Computed values

formula; system; functional; remark; result
TS2 of H2SO5-mediated oxidation of the Ge-Si bond in the GeH(OH)2-SiH3 cluster (SiGe model) in aqueous solution; "3 further explicit waters, etchant at 1 mol/L, its parts already together, multistep oxidation; at this point: Ge-Si breaks and H transfer"; B3LYP-D4/C-PCM; -; "length of the Ge–Si bond to the leaving group 2.478 Å; magnitude of the imaginary frequency ν‡ 59 cm-1"
gaseous IrHF3; name: trifluorohydridoiridium; binary-encounter-Bethe (BEB) theory on G0W0 levels//ωB97X-D3(BJ); not checked against measurements; "Maxwell-averaged electron ionisation rate coefficient ⟨σv⟩ at T_e = 2 eV 8.8e-17 m³/s; Maxwell-averaged electron ionisation rate coefficient ⟨σv⟩ at T_e = 3 eV 9.4e-16 m³/s; Maxwell-averaged electron ionisation rate coefficient ⟨σv⟩ at T_e = 5 eV 7.8e-15 m³/s; Maxwell-averaged electron ionisation rate coefficient ⟨σv⟩ at T_e = 10 eV 5e-14 m³/s"